Calculated properties

At the TASK on r²SCAN geometries level, 4H-SiC (P63mc) with Mn on 1.56% of the Si sites (7.6×10²⁰ cm⁻³) (periodic array of neutral dopants, site beside 4 C (quasi-cubic), at the undoped r2SCAN lattice, site symmetry 3m, no spin-orbit coupling) (remark: not checked against measurements; another form is close in energy, and other methods may prefer it) shows a computed mean energy of the lowest spin-majority Mn d level within the gap, measured from the valence-band maximum of 1.19 eV, a computed bottom of the lowest majority-spin Mn d level in the gap (above the valence band edge) of 1.00 eV, a computed E_top of the lowest majority-spin Mn d gap level, E − E_VBM of 1.34 eV, a fractional occupation of the lowest majority-channel Mn d level in the gap of 52 % and a share on Mn of the lowest majority-spin Mn d level in the gap of 43 %.
According to HSE06 on r²SCAN geometries, heavily Mn-doped 4H-SiC (P6_3mc) with 6.25% substitution on the Si sublattice (3.0×10²¹ cm⁻³) (periodic array of neutral dopants, site beside 4 C (quasi-cubic), at the undoped r2SCAN lattice, site symmetry 3m, no spin-orbit coupling) (remark: not checked against measurements; another form is close in energy, and other methods may prefer it) has a computed mean energy of the lowest spin-majority Mn d level within the gap, measured from the valence-band maximum of 1.14 eV, a computed bottom of the lowest majority-spin Mn d level in the gap (above the valence band edge) of 0.87 eV, a computed E_top of the lowest majority-spin Mn d gap level, E − E_VBM of 1.66 eV, a fractional occupation of the lowest majority-channel Mn d level in the gap of 85 % and a share on Mn of the lowest majority-spin Mn d level in the gap of 47 %.